Computed values

r²SCAN+rVV10 run on Nb2O5 glass, one triplet O2 molecule, at one cell's bottleneck, in a ring of 5 Nb and 5 O atoms, centred 2.16 Å from the nearest atom of the undisturbed glass, closest contact O to O 2.47 Å (remark: a learned potential made the glass; the search can miss sites where the gas takes an electron or reacts) finished: diffusion jump length λ = 7.2 Å, largest net host-atom displacement for the hop across the barrier = 0.3 Å, ETS − E(shallower site) for that single hop at coarser settings = 1.28 eV, migration energy Em for that individual jump from its deeper side, computed with coarser settings = 1.39 eV
r²SCAN+rVV10 run on hydrogenated a-SiC containing 42 atom % H (Si40C44H60 supercell), one CH4 molecule, at one cell's bottleneck, in a ring of 9 Si and 9 C atoms, centred 1.29 Å from the nearest atom of the undisturbed glass, closest contact H to H 1.69 Å (remark: the glass is a bond-switching model) finished: diffusion jump length λ = 6.3 Å, largest net host-atom displacement for the hop across the barrier = 0.4 Å, ETS − E(shallower site) for that single hop at coarser settings = 1.96 eV, migration energy Em for that individual jump from its deeper side, computed with coarser settings = 2.56 eV
r²SCAN+rVV10 run on BPSG (Si28B6P4O75 model, Si:B:P = 14:3:2), one Cl2 molecule, at one cell's bottleneck, in a ring of 8 Si, 1 B, 2 P and 11 O atoms, centred 1.82 Å from the nearest atom of the undisturbed glass, closest contact Cl to O 2.68 Å (remark: the glass is a bond-switching model) finished: diffusion jump length λ = 3.9 Å, largest net host-atom displacement for the hop across the barrier = 0.8 Å, ETS − E(shallower site) for that single hop at coarser settings = 0.69 eV, migration energy Em for that individual jump from its deeper side, computed with coarser settings = 0.74 eV
r²SCAN+rVV10 run on Ta2O5 glass, one Kr atom, at one cell's bottleneck, in a ring of 6 Ta and 6 O atoms, centred 1.97 Å from the nearest atom of the undisturbed glass, closest contact Kr to O 2.75 Å (remark: a learned potential made the glass; bonds of the glass change) finished: diffusion jump length λ = 5.6 Å, largest net host-atom displacement for the hop across the barrier = 0.3 Å, ETS − E(shallower site) for that single hop at coarser settings = 1.31 eV, migration energy Em for that individual jump from its deeper side, computed with coarser settings = 2.00 eV
r²SCAN+rVV10 run on amorphous MgSiO3, one He atom, at one cell's bottleneck, in a ring of 1 Mg, 4 Si and 5 O atoms, centred 1.71 Å from the nearest atom of the undisturbed glass, closest contact He to O 2.12 Å (remark: a learned potential made the glass) finished: diffusion jump length λ = 6.0 Å, largest net host-atom displacement for the hop across the barrier = 0.1 Å, ETS − E(shallower site) for that single hop at coarser settings = 0.94 eV, migration energy Em for that individual jump from its deeper side, computed with coarser settings = 0.96 eV
r²SCAN+rVV10 run on Zr2Al2O7 glass, one Ar atom, at one cell's bottleneck, in a ring of 4 Al, 1 Zr and 5 O atoms, centred 1.76 Å from the nearest atom of the undisturbed glass, closest contact Ar to O 2.34 Å (remark: a learned potential made the glass; bonds of the glass change; a lower path may be missing) finished: diffusion jump length λ = 6.3 Å, largest net host-atom displacement for the hop across the barrier = 0.7 Å, ETS − E(shallower site) for that single hop at coarser settings = 2.47 eV, migration energy Em for that individual jump from its deeper side, computed with coarser settings = 3.47 eV
r²SCAN+rVV10 run on HfAl2O5 glass, one triplet O2 molecule, at one cell's bottleneck, in a ring of 3 Al, 2 Hf and 5 O atoms, centred 1.55 Å from the nearest atom of the undisturbed glass, closest contact O to Al 2.09 Å (remark: a learned potential made the glass; bonds of the glass change; the search can miss sites where the gas takes an electron or reacts; for the intact gas, which may also react with the glass; the gas is partly an ion, which semilocal DFT favours; the barrier is only a lower bound for its path; a lower path may be missing) finished: diffusion jump length λ = 1.5 Å, largest net host-atom displacement for the hop across the barrier = 0.6 Å, ETS − E(shallower site) for that single hop at coarser settings = 0.05 eV, migration energy Em for that individual jump from its deeper side, computed with coarser settings = 0.49 eV
r²SCAN+rVV10 run on amorphous Hf2Si2O5N2, one N2 molecule, at one cell's bottleneck, in a ring of 3 Hf, 1 Si, 3 N and 1 O atoms, centred 2.15 Å from the nearest atom of the undisturbed glass, closest contact N to N 2.34 Å (remark: a learned potential made the glass; for the intact gas, which may also react with the glass; the gas is partly an ion, which semilocal DFT favours) finished: diffusion jump length λ = 4.2 Å, largest net host-atom displacement for the hop across the barrier = 0.3 Å, ETS − E(shallower site) for that single hop at coarser settings = 1.51 eV, migration energy Em for that individual jump from its deeper side, computed with coarser settings = 1.79 eV
r²SCAN+rVV10 run on amorphous SiO2 with one OH group to six Si (modelled as Si36O75H6), one NH3 molecule, at one cell's bottleneck, in a ring of 11 Si and 11 O atoms, centred 2.21 Å from the nearest atom of the undisturbed glass, closest contact H to O 2.02 Å (remark: the glass is a bond-switching model; a lower path may be missing) finished: diffusion jump length λ = 1.7 Å, largest net host-atom displacement for the hop across the barrier = 1.4 Å, ETS − E(shallower site) for that single hop at coarser settings = 0.01 eV, migration energy Em for that individual jump from its deeper side, computed with coarser settings = 0.69 eV
r²SCAN+rVV10 run on amorphous GeS2, one CO molecule, at one cell's bottleneck, centred 2.21 Å from the nearest atom of the undisturbed glass, closest contact C to S 2.79 Å (remark: a learned potential made the glass) finished: diffusion jump length λ = 2.7 Å, largest net host-atom displacement for the hop across the barrier = 0.4 Å, ETS − E(shallower site) for that single hop at coarser settings = 0.01 eV, migration energy Em for that individual jump from its deeper side, computed with coarser settings = 0.28 eV
r²SCAN+rVV10 run on LaAlO3 glass, one H2 molecule, at one cell's bottleneck, in a ring of 2 Al, 4 La and 6 O atoms, centred 1.61 Å from the nearest atom of the undisturbed glass, closest contact H to O 1.61 Å (remark: a learned potential made the glass; bonds of the glass change; for the intact gas, which may also react with the glass) finished: diffusion jump length λ = 1.3 Å, largest net host-atom displacement for the hop across the barrier = 1.1 Å, ETS − E(shallower site) for that single hop at coarser settings = 0.04 eV, migration energy Em for that individual jump from its deeper side, computed with coarser settings = 0.40 eV